1. ThPaV2O8 (I-4): DFT-HSE06 calculated minimum vertical gap between the valence and conduction bands 2.31 eV, calculated SOC-corrected band gap 2.13 eV
2. Ca5Al2Sn5 (C2/m): DFT-r2SCAN bare Drude plasma energy 2.11 eV, minimum principal-axis bare plasma energy ħω_p,min 1.43 eV, lowest plasmon frequency 12.72 eV, percentage of solar radiation absorbed by an opaque slab 44 %, daylight transmission at 10 nm thickness 21 %, spectral width of the indefinite-permittivity range 0.03 eV
3. C40H24CuN6O6 (P-1): r2SCAN+rVV10 nearest-neighbour bond length d(H–C) 1.08 angstrom, C–C nearest-neighbor distance 1.21 angstrom, nearest-neighbour bond length d(N–O) 1.24 angstrom, nearest-neighbour bond length d(N–C) 1.33 angstrom, nearest-neighbour bond length d(N–Cu) 2.01 angstrom
4. LaY2In (Imm2): DFT-r2SCAN spectral width of the indefinite-permittivity range 0.00 eV, mean ε2 over 800–2500 nm (interband only, no Drude term) 36
5. RbKMnF6 (F-43m): DFT-HSE06 calculated E_gap 5.72 eV
6. Cs3Sn2I2Br5 (I4/mmm): r2SCAN+rVV10 hole eff. mass (ab plane) 0.11 mₑ
7. Cs2LiIrF6 (Fm-3m): DFT-r2SCAN n-type DOS effective mass 5.1 mₑ, effective conduction band density of states (300 K) 2.9e+20 per cm³, energy separation between the two lowest conduction bands 0.31 eV, hole effective mass mp* 14 mₑ, valence band DOS mass 33 mₑ, Nv at 300 K 4.8e+21 per cm³
8. Sc5GeS4 (I4/m): DFT-r2SCAN bare Drude plasma energy 4.82 eV, minimum principal-axis bare plasma energy ħω_p,min 4.62 eV, lowest plasmon frequency 18.89 eV, percentage of solar radiation absorbed by an opaque slab 50 %, daylight transmission at 10 nm thickness 48 %, spectral width of the indefinite-permittivity range 0.00 eV
9. SrPaCl6 (C2/m): DFT-HSE06 calculated minimum vertical gap between the valence and conduction bands 3.31 eV
10. CaMg5Zn2 (Immm): DFT-r2SCAN principal EFG component Vzz at the Ca site 1.80 ×10²¹ V/m², quadrupole asymmetry parameter for calcium 0.20, abs(CQ) for Ca 1.78 MHz, highest nuclear quadrupole resonance frequency of calcium 0.380 MHz, principal EFG component Vzz at the Zn site 3.49 ×10²¹ V/m², quadrupole asymmetry parameter for zinc 0.17
11. CsIn2ZrCl8 (P-1): r2SCAN+rVV10 nearest-neighbour bond length d(Zr–Cl) 2.46 angstrom, nearest-neighbour bond length d(In–Cl) 2.60 angstrom, nearest-neighbour bond length d(Cs–Cl) 3.47 angstrom
12. CaCo2Ga (P63/mmc): DFT-r2SCAN Co 3d electron count per atom (filled states) 7.9, centroid of the occupied Co 3d PDOS (EF = 0) -2.36 eV, Ga 4s electron count per atom (filled states) 1.4, centroid of the occupied Ga 4s PDOS (EF = 0) -7.08 eV, Ga 4p electron count per atom (filled states) 3.0, centroid of the occupied Ga 4p PDOS (EF = 0) -2.83 eV